Calculated properties

formula; space group; system; theory; result
TaRuIrCo; Pmmm; -; HSE06; calculated band-gap energy 0.00 eV
LaNaTe2; P-3m1, No. 164; -; PBEsol; calculated minimum direct band gap 1.766 eV
Co3In2W; P4/mmm, No. 123; -; PBEsol; calculated band-gap energy 0.00 eV
Na2TaBiO6; R3; -1.6% biaxial strain in the (0001) plane; HSE06; calculated minimum direct band gap 3.214 eV